Calculated properties

At the r2SCAN meta-GGA level, Ce_{Hf} in zircon-type HfSiO4 shows a Bader charge on Ce for defect charge state q = 0 of 2.52 e and a Bader charge on Ce for defect charge state q = -1 of 2.19 e.